Computed values

amorphous In-Ga-Zn oxide (In:Ga:Zn = 1:3:6), O atom (bonded to 1 Ga and 3 Zn; 3.39 Å from the defect) at an O vacancy holding one H (charge +1; as H on metal; the missing O was bonded to 4 Zn; nearest metals Zn at 2.0 Å, Zn at 2.0 Å, Zn at 2.9 Å, Zn at 2.9 Å and Zn at 3.3 Å)
functional: r2SCAN meta-GGA
remark: not checked against measurements; a learned potential made the glass; without the cell's charged background, about 0.2 eV higher per unit of positive charge; with the core hole its sign may differ
initial-state O 1s core-level binding energy shift relative to the O average in the defect-free film: 0.42 eV
change in the atom's initial-state O 1s binding energy on introducing the defect: 0.06 eV

interstitial Mg in amorphous La₂Si₂O₇, in the 0 charge state, mean over the most stable site of each cell
functional: HSE06 on r²SCAN geometries
remark: not checked against measurements; a learned potential made the glass; the glass settled further in some cells
solution energy relative to an isolated Mg atom: -1.81 eV

fluorinated monoclinic HfO2(-111), with 18.3 F per nm², after 4.6 exchanges per nm² of O for 2 F, one impact of a neutral 50 eV Ar atom, incident along the normal, on a line that passes 0.85 Å from F 2.1 Å below the top and 1.61 Å from Hf 2.9 Å below the top, slab at 0 K
functional: r2SCAN meta-GGA
remark: not checked against measurements; one trajectory, not a mean; too near zero to tell its sign
permanent energy change of the relaxed substrate and any sputtered or scattered species at rest, referenced to the unbombarded substrate and free projectile: 0.48 eV

Al adatom on monolayer MoS₂, biaxial tensile strain ε = 3%, single-adatom limit
functional: rev-vdW-DF2
remark: the same calculation in r2SCAN+rVV10 missed its lab check on metal adatoms
E_ads (vs. isolated atom, negative = bound): -1.906 eV

zinc-blende ZnS [F-43m], Ti on Zn's site, net spin 1 μB at charge +1 and 2 μB at charge 0
functional: r2SCAN meta-GGA
remark: such energies were too low in their lab check
vertical photoluminescence energy for electron capture at charge +1: 0.87 eV
E_opt (vertical), electron photoionization to the conduction band from charge 0: 1.53 eV
E_em for hole capture at q = 0 (vertical, if radiative): 1.18 eV
E_abs for hole photoemission to the valence band from q = +1 (vertical): 1.84 eV

iridium monosilicide (IrSi) [Pnma], Na_Ir defect, rich limits from the elemental reference phases or the onset of spontaneous vacancy formation, neglecting secondary compound phases
functional: r2SCAN meta-GGA
remark: not checked against measurements
dissolution energy of Na from bulk Na (Ir-rich): 2.32 eV
dissolution energy of Na from bulk Na (Si-rich): 0.85 eV

hydroxylated alpha-Al₂O₃ (0001) carrying 15.3 × 10¹⁴ bridging OH/cm², band of the bend of OH bonded to two Al (mixed with the symmetric N-C stretch of CH3 bonded to N; rock of CH3 bonded to N; the higher in wavenumber of 2 such; one mode per cell) at the reacting site after the step O-H* + SiMe2(NMe2)2 → O-SiMe2(NMe2)* + HNMe2, 1.4 nm² surface cell
functional: DFT (PBEsol)
remark: not checked against measurements; the product may have lower forms; rough, from few k-points
I_IR per cell (in-plane, x + y): 86 km/mol

amorphous SiOₓ with x = 1.5 (modelled as Si44O66), reaction Si-Si + H2 → Si-H + H-Si of one molecule with one Si-Si bond, at the bond with the lowest transition state found
functional: PBE0-D3(BJ) on r²SCAN+rVV10 geometries
remark: barely checked against measurements; the glass is a bond-switching model; probably about 0.2 eV too low, to judge by coupled cluster on molecules
activation energy E_a from the lowest-energy pre-reaction state at the bond: 1.49 eV

amorphous In-Ga mixed oxide with a molar In-to-Ga ratio of 1:2, O atom (neighbours Ga at 1.96 Å (which has 5 O), Ga at 1.98 Å (5 O), In at 2.23 Å (5 O), In at 2.29 Å (5 O); 3.21 Å from the defect) at interstitial H (charge -1; as H on metal; nearest metals Ga at 1.8 Å, In at 2.1 Å, In at 2.4 Å, In at 3.3 Å and Ga at 3.5 Å)
functional: LAK on r²SCAN geometries
remark: such values missed their lab check; a learned potential made the glass; usually not the lowest form at this charge; includes a lasting rearrangement of the glass
C_Q(¹⁷O): -1.97 MHz
quadrupolar asymmetry parameter η_Q: 0.37

the reaction BN(C(CH3)(NCH3))(CH3)* → Me-amd* + B* on Co(0001), Me-amd: N,N'-dimethylacetamidinate
functional: rev-vdW-DF2
remark: this method missed its lab check
activation energy (E_a) relative to the adsorbed reactant state: 1.52 eV

ZrO₂ in the tetragonal P42/nmc structure with Be replacing 3.12% of the cations, charge-balanced by vacancies on 1.56% of the O sites, polar-phase (001) in-plane lattice, ε_∥ = +2%, this phase in its lowest-energy epitaxial orientation, single quasirandom Zr₃₁BeO₆₃ supercell
functional: r²SCAN+rVV10
remark: this method missed its lab check; the tetragonal cell is distorted, and is tetragonal only on average
total energy relative to the ferroelectric orthorhombic (Pca2_1) film: 5.8 meV per formula unit

the reaction Ru(CH2CHCHCH2)(PhEt)* → Ru(CH2CHCHCH)(PhEt)* + H* on Ru(10-15) precovered with 11.8 H per nm², 1.69 nm² cell, PhEt: ethylbenzene
functional: rev-vdW-DF2
remark: the barrier may be too low, as DFT didn't follow the whole path
C-H separation at the saddle point for the dissociating bond: 1.52 Å
rigid-slab imaginary frequency at the first-order saddle point, given as a positive number: 817 cm^-1
net charge on the adsorbate at the saddle point (Bader partitioning): -0.32 e
ΔZPE‡ (forward): -0.10 eV